Relaxed structures from a DFT study of an O vacancy near the interface of monoclinic ZrO2(001) on amorphous SiO2

They can include metastable forms and reference structures, such as a clean host or a free molecule. Learned potentials proposed many of the starting structures, and made any amorphous part.

A periodic cell (O355Si78Zr100, charge +2), relaxed in HSE06:
533
Lattice="11.6852 11.6515 0 -11.4247 11.6515 0 0 0 26.6745" pbc="T T T"
O 3.411 11.549 0.034
O 0.612 4.12 0.105
O -8.407 8.715 0.149
O 2.929 8.729 0.127
O -3.53 8.84 0.101
O 10.032 10.834 0.052
O -7.995 11.456 0.138
O -0.917 1.845 0.216
O -0.468 13.277 0.248
O 1.211 6.841 0.252
O 0.582 15.836 0.3
O 6.68 15.858 0.293
O 1.421 18.611 0.3
O 1.045 21.242 0.293
O -5.194 15.832 0.42
O -2.412 17.555 0.389
O -1.721 5.398 0.502
O 0.637 9.406 0.558
Zr 5.712 11.406 0.621
Zr -5.678 11.516 0.646
O -8.561 13.972 0.576
O -3.798 11.925 0.665
O 7.54 11.999 0.652
O -6.045 7.006 0.971
O 5.45 7.018 1.007
Zr -1.438 9.089 0.989
Zr 3.514 6.812 1.103
Zr 3.716 18.488 1.145
Zr 0.85 2.259 1.314
Zr -3.475 4.581 1.353
Zr -2.11 12.489 1.438
Zr 5.24 15.036 1.371
Zr -3.623 16.191 1.378
Zr -0.649 20.961 1.381
Zr 9.265 12.465 1.455
Zr -6.637 14.851 1.462
Zr 0.186 5.656 1.62
Zr -8.975 10.228 1.585
Zr 2.444 10.188 1.583
Zr 1.198 13.944 1.632
Zr -4.656 8.096 1.715
Zr 0.356 17.401 1.682
Zr 6.905 7.983 1.777
O -2.92 14.389 1.832
O 3.905 16.489 1.809
O 3.677 4.897 1.856
O -5.653 9.838 1.92
O 6.034 9.788 1.853
O -10.14 11.99 1.882
O 1.463 11.999 1.905
O 8.601 14.378 1.901
O -0.793 7.43 2.053
O -0.523 19.114 2.196
O -1.278 10.826 2.43
O -5.886 13.108 2.427
O -3.682 6.289 2.508
O 5.63 13.368 2.516
O 0.933 3.854 2.607
O 3.338 8.5 2.623
O 10.214 10.919 2.555
O -8.249 8.488 2.665
O -2.825 8.783 2.744
O 4.045 11.097 2.67
O 0.974 15.647 2.733
O -3.666 17.867 2.689
O -2.643 20.397 2.742
O -0.568 1.771 2.838
O 1.801 6.353 2.828
O 3.13 14.253 2.817
O 2.023 17.941 2.807
O -7.666 11.046 2.928
O -0.392 13.451 2.867
O -5.052 15.664 2.937
O 6.61 15.77 2.852
O 1.132 21.339 3.01
O -1.126 16.839 3.137
O -1.175 5.157 3.21
O 1.292 9.828 3.296
O 8.268 12.223 3.31
O -3.151 12.252 3.318
O -7.865 14.508 3.303
O -5.582 7.681 3.572
O 5.965 7.702 3.594
Zr 2.677 4.656 3.772
Zr -1.948 7.067 3.756
Zr -6.627 9.452 3.844
Zr 4.91 9.455 3.779
Zr 0.373 11.634 3.764
Zr -11.174 11.704 3.752
Zr -4.197 13.948 3.77
Zr 7.353 13.988 3.79
Zr 2.798 16.21 3.762
Zr -1.871 18.7 3.799
Zr 4.108 12.747 3.99
Zr -2.787 10.428 4.133
Zr -7.389 12.733 4.114
Zr -0.584 3.418 4.217
Zr -5.15 5.787 4.223
Zr 1.82 8.025 4.192
Zr 8.739 10.407 4.165
Zr -0.525 15.121 4.239
Zr 1.919 19.662 4.188
Zr -5.044 17.389 4.295
O 4.375 5.448 4.548
O 6.73 10.14 4.498
O -4.8 10.153 4.505
O 2.113 12.35 4.522
O -9.436 12.386 4.519
O 4.523 16.981 4.499
O -2.585 3.061 4.58
O -0.195 7.614 4.619
O -2.496 14.731 4.593
O -0.075 19.192 4.683
O -0.919 10.664 5.098
O 10.635 10.675 5.106
O -5.499 13.014 5.102
O 6.005 12.999 5.079
O 1.326 3.682 5.167
O -3.266 6.007 5.16
O -7.888 8.331 5.211
O 3.688 8.365 5.203
O 1.42 15.344 5.172
O -3.128 17.674 5.244
O 4.424 10.861 5.33
O -0.269 1.494 5.412
O -2.483 8.463 5.414
O -7.07 10.809 5.441
O -0.139 13.153 5.427
O 6.83 15.462 5.425
O 2.253 17.787 5.425
O -2.354 20.136 5.427
O 2.11 6.147 5.462
O -4.739 15.494 5.49
O 3.733 13.965 5.695
O 1.51 20.83 5.834
O 1.383 9.104 5.944
O -0.961 4.476 5.991
O -3.182 11.44 5.964
O 8.35 11.441 5.961
O -7.786 13.736 5.968
O -0.858 16.169 5.989
O -5.549 6.664 6.085
O 6.006 6.666 6.14
Zr 6.338 11.078 6.338
Zr 1.751 13.428 6.34
Zr 1.627 1.755 6.381
Zr -2.982 4.098 6.415
Zr -0.594 8.695 6.411
Zr -5.175 11.061 6.387
Zr 4.104 18.061 6.43
Zr -0.461 20.355 6.408
Zr 3.967 6.424 6.459
Zr -2.88 15.765 6.463
Zr 5.484 14.445 6.727
Zr -3.773 7.417 6.842
Zr -8.399 9.75 6.807
Zr 3.142 9.77 6.789
Zr -1.43 12.097 6.783
Zr 10.125 12.086 6.772
Zr -6.058 14.444 6.799
Zr 0.794 5.122 6.851
Zr 0.918 16.789 6.851
Zr -3.653 19.082 6.876
O -4.75 9.206 7.15
O 6.79 9.22 7.138
O -9.34 11.558 7.131
O 2.242 11.606 7.123
O 4.415 4.587 7.21
O -2.339 13.943 7.222
O 9.218 13.934 7.2
O 4.582 16.252 7.204
O -0.112 6.933 7.298
O 0.054 18.615 7.328
O -0.586 10.384 7.688
O -5.171 12.725 7.722
O 6.371 12.745 7.682
O -0.457 22.032 7.693
O 1.662 3.401 7.777
O -2.912 5.719 7.815
O -7.523 8.031 7.807
O 4.025 8.059 7.81
O 1.781 15.066 7.753
O 4.848 10.62 7.95
O -2.787 17.374 7.87
O 0.137 1.29 8.018
O -6.701 10.593 8.007
O 0.265 12.952 8.019
O 7.224 15.305 8.031
O 2.49 5.973 8.095
O -2.103 8.262 8.082
O -4.326 15.308 8.081
O 2.626 17.607 8.068
O -1.968 19.914 8.078
O 2.018 9.398 8.531
O 4.347 14.065 8.468
O 2.117 21.008 8.501
O -2.536 11.749 8.568
O 9.019 11.75 8.555
O -7.115 14.114 8.605
O -0.312 4.756 8.67
O -4.834 7.096 8.72
O -0.195 16.411 8.658
O 6.724 7.117 8.752
Zr -5.819 8.886 9.014
Zr 5.722 8.901 8.995
Zr -10.432 11.212 8.955
Zr 1.12 11.228 8.953
Zr -3.432 13.557 8.992
Zr 8.12 13.556 8.958
Zr 3.491 15.898 9.018
Zr 3.357 4.258 9.053
Zr -1.227 6.582 9.142
Zr -1.095 18.243 9.152
Zr 4.863 12.275 9.315
Zr 0.167 2.934 9.443
Zr -2.09 9.931 9.411
Zr 9.464 9.931 9.404
Zr -6.68 12.266 9.355
Zr 0.29 14.591 9.434
Zr -4.389 5.26 9.483
Zr 2.513 7.647 9.503
Zr -4.259 16.928 9.529
Zr 2.653 19.28 9.502
O -8.68 11.885 9.745
O 2.873 11.887 9.742
O -4.085 9.616 9.782
O 7.466 9.629 9.763
O -1.828 2.446 9.938
O -6.275 16.591 9.93
O 5.284 16.552 9.914
O 0.546 7.173 9.978
O -1.697 14.099 9.959
O 0.689 18.8 9.992
O -0.213 10.249 10.247
O -0.078 21.888 10.247
O -4.786 12.525 10.317
O 6.754 12.524 10.28
O 2.162 14.877 10.343
O 2.035 3.217 10.371
O -2.529 5.432 10.446
O -7.098 7.812 10.425
O 4.445 7.826 10.43
O -2.395 17.111 10.5
O 0.491 1.004 10.623
O -6.341 10.311 10.585
O 5.197 10.321 10.55
O 0.624 12.663 10.625
O -4.002 14.983 10.612
O 7.549 14.974 10.575
O 2.87 5.651 10.691
O 3.014 17.304 10.662
O -1.762 7.983 10.783
O -1.624 19.657 10.759
O 2.126 8.936 11.147
O -7.067 13.287 11.131
O 4.481 13.342 11.063
O 2.275 20.595 11.119
O -2.51 11.055 11.19
O 9.045 11.057 11.178
O -0.215 3.914 11.306
O -0.081 15.572 11.298
O -4.798 6.185 11.555
Zr -9.08 12.866 11.616
Zr 2.48 12.875 11.598
O -4.676 17.84 11.579
Zr -2.263 3.658 11.652
Zr 4.744 5.977 11.696
Zr 7.131 10.549 11.654
Zr -4.421 10.552 11.682
Zr -2.125 15.309 11.681
Zr 4.889 17.617 11.677
Zr 0.116 8.328 11.779
Zr 6.309 13.884 11.827
Zr 0.264 19.996 11.759
Zr 3.882 9.553 11.937
Zr -0.715 11.644 11.903
Zr 10.837 11.646 11.898
Zr -5.242 13.882 11.863
Zr -7.665 9.555 11.952
Zr 1.575 4.634 12.095
Zr 1.717 16.295 12.06
O -3.954 8.837 12.425
O 7.607 8.836 12.4
O -8.497 11.233 12.404
O 3.071 11.248 12.385
Zr -2.94 18.75 12.442
Zr -3.084 7.095 12.459
O 5.18 15.537 12.546
O 1.475 6.947 12.622
O -6.386 15.532 12.56
O 1.628 18.619 12.609
O -0.48 9.921 12.742
O -0.344 21.578 12.739
O 2.575 2.919 12.926
O -4.165 12.348 12.947
O 7.381 12.351 12.916
O -1.727 13.314 12.901
O 9.824 13.313 12.883
O 2.71 14.581 12.9
O -7.515 7.782 13.036
O 4.019 7.783 13.035
O -2.123 4.981 13.142
O -6.048 10.619 13.149
O 5.511 10.613 13.117
O -3.747 14.749 13.12
O 7.803 14.75 13.086
O -1 7.122 13.246
O -10.737 12.27 13.231
O 0.818 12.262 13.238
O -1.969 16.622 13.174
O -0.847 18.774 13.185
O 3.308 5.459 13.321
O 3.45 17.109 13.301
Si 2.736 6.951 13.63
O 4.922 13.256 13.619
Si -7.388 14.77 13.614
Si 4.171 14.776 13.591
Si 2.883 18.602 13.622
O 0.471 4.839 13.686
O -6.623 13.26 13.668
Si -3.128 13.376 13.73
Si 8.418 13.376 13.702
O 0.633 16.497 13.656
Si -0.888 5.629 13.988
Si -0.715 17.303 13.959
O 1.595 9.867 14.309
Si -6.37 11.711 14.301
Si 5.18 11.711 14.26
O 1.734 21.523 14.302
O -3.458 6.978 14.418
O -3.269 18.648 14.41
Si -10.733 11.327 14.536
Si 0.821 11.325 14.546
O 2.329 7.459 15.11
O -0.681 11.035 15.135
O 10.873 11.038 15.12
O 3.927 11.147 15.062
O -7.622 11.155 15.112
O -7.461 15.228 15.114
O 4.106 15.214 15.097
O 2.47 19.109 15.102
O 8.331 13.344 15.322
O 6.264 11.914 15.422
O -3.215 13.341 15.351
O -5.275 11.904 15.456
O -1.062 5.411 15.58
Si 1.652 8.852 15.59
O -2.458 9.069 15.639
O -0.819 17.163 15.556
Si 1.776 20.498 15.575
O 9.079 9.105 15.672
O -9.926 11.994 15.789
O 1.64 11.99 15.795
Si -3.282 7.673 15.852
Si -3.121 19.327 15.855
O 0.237 20.332 16.007
O 0.123 8.7 16.061
Si -1.095 9.784 16.096
Si -0.956 21.443 16.089
Si 2.946 11.181 16.329
Si -4.521 13.031 16.317
Si 7.029 13.028 16.291
Si -8.636 11.181 16.352
O -4.726 7.942 16.498
O 6.842 7.894 16.481
O -5.42 14.377 16.544
O 6.14 14.378 16.541
Si -6.81 15.233 16.58
Si 4.749 15.236 16.566
O -9.052 9.642 16.705
O 2.535 9.647 16.7
O 4.767 5.145 16.936
O 4.886 16.803 16.914
O -2.549 6.808 17.033
O -2.354 18.479 17.029
Si -1.278 5.823 17.126
Si -1.055 17.526 17.102
O -7.925 14.576 17.534
O 3.635 14.583 17.525
O -1.263 10.338 17.583
O -8.009 11.927 17.622
O 3.623 11.933 17.572
O -1.046 21.997 17.583
O 0.02 6.613 17.665
O -6.94 7.73 17.71
O 4.595 7.727 17.654
O 7.368 12.353 17.717
O 0.217 18.322 17.706
Si 6.109 8.31 17.843
O -4.197 12.383 17.759
Si -5.436 8.346 17.876
Si 4.115 6.205 17.983
O -5.199 9.931 18.01
O 6.365 9.893 17.994
Si 4.305 17.845 18.019
O 2.519 6.098 18.073
O -1.215 16.238 18.107
O -1.473 4.613 18.225
O 2.715 17.754 18.19
Si -8.35 13.304 18.413
Si 3.25 13.286 18.387
O 1.504 1.655 18.749
O 1.68 13.227 18.716
Si 1.12 6.396 18.815
Si -4.473 11.145 18.797
Si 7.1 11.116 18.757
Si 1.294 18.076 18.876
Si -1.427 10.639 19.145
Si 10.155 10.644 19.138
O 6.636 7.617 19.224
O -4.893 7.686 19.272
O 4.731 5.78 19.409
O 8.552 10.743 19.393
O -3.024 10.77 19.441
O 5.027 17.378 19.386
O -0.603 11.98 19.484
O 10.942 12 19.506
Si -0.599 15.954 19.605
Si -0.786 4.339 19.701
O 0.606 5.172 19.741
O 1.253 7.714 19.717
O -7.428 13.36 19.721
O 4.175 13.356 19.694
O 0.757 16.831 19.759
O 1.411 19.381 19.806
Si 0.38 1.433 19.895
O 6.059 11.49 19.931
Si 0.549 13.039 19.859
O -0.437 2.809 20.034
O -0.751 9.446 20.014
O -5.542 11.492 19.956
O -0.225 14.439 19.967
O -0.599 21.114 20.026
Si -5.427 6.434 20.139
Si 6.067 6.369 20.078
O -4.222 16.871 20.13
O -4.214 5.401 20.35
O 1.815 10.13 20.457
O -9.734 10.164 20.547
Si 0.694 8.95 20.562
Si 0.832 20.633 20.615
Si -6.59 12.434 20.733
Si 4.995 12.411 20.706
O -1.687 16.381 20.713
O -1.766 4.801 20.911
O -10.246 12.615 21.249
O 1.34 12.567 21.216
Si -3.148 16.587 21.305
O 3.843 11.567 21.508
Si -3.223 4.973 21.55
O -6.039 6.812 21.607
O 5.593 6.779 21.582
Si 2.244 11.246 21.561
Si -9.338 11.311 21.634
O -7.737 11.626 21.584
O -5.622 13.389 21.589
O 5.932 13.352 21.617
O 0.541 8.544 22.13
O -3.659 15.252 22.121
O 5.346 15.838 22.13
O 7.876 15.226 22.194
O -6.178 15.855 22.201
O -3.119 17.961 22.19
O 0.637 20.258 22.187
Si -5.137 14.644 22.449
Si 6.381 14.633 22.46
O -3.219 6.18 22.662
Si 5.234 17.35 22.7
Si 5.224 5.725 22.753
O 1.839 10.61 23.011
O -9.786 10.713 23.099
O 3.76 17.506 23.314
O 3.779 5.949 23.39
Si 0.79 9.43 23.458
Si 0.981 21.077 23.532
Si -3.76 18.493 23.572
O 7.096 8.367 23.81
O -5.03 17.534 23.884
O -5.436 5.81 23.959
Si -4.041 6.604 24.006
O -0.624 10.013 23.963
O -5.263 14.09 23.982
O 6.212 14.122 24.007
O -4.376 8.157 24.302
O -0.372 21.512 24.288
O 1.855 4.611 24.474
O -3.168 10.376 24.511
O -1.388 12.407 24.521
O 3.736 13.049 24.513
O -0.187 2.973 24.562
O 10.381 12.263 24.598
O -2.517 18.338 24.596
O 1.728 20.103 24.605
Si 3.342 5.171 24.741
O 1.346 8.524 24.683
O 8.498 10.312 24.704
O -7.819 13.132 24.709
O 0.21 14.456 24.7
O 1.953 16.357 24.72
O -0.586 5.546 24.829
Si -1.68 10.834 24.844
Si 3.485 16.884 24.776
Si -6.501 14.086 24.998
Si 4.949 14.065 24.989
Si 7.276 9.335 25.105
Si 9.99 10.751 25.092
O -7.108 15.569 25.081
Si 0.443 4.352 25.159
O 1.214 12.085 25.237
O 4.355 15.555 25.153
O -3.173 6.077 25.265
Si -4.173 9.403 25.328
Si -0.151 13.008 25.335
Si -0.327 1.603 25.37
Si 1.224 15.288 25.612
O 6.069 10.2 25.724
Si 2.705 12.555 25.665
Si -1.659 6.285 25.78
O -5.461 10.255 25.781
O -10.231 12.75 25.82
O 3.702 17.914 25.938
O 3.482 6.168 25.95
O -1.25 7.799 26.062
Si -8.588 12.782 26.093
Si -2.355 18.843 26.103
Si 1.816 19.992 26.2
Si 1.423 8.32 26.275
O 7.74 8.248 26.353
O 2.234 14.079 26.368
O -1.15 19.811 26.428
O -1.497 10.776 26.461
O -6.083 13.483 26.464
O 5.273 13.536 26.503
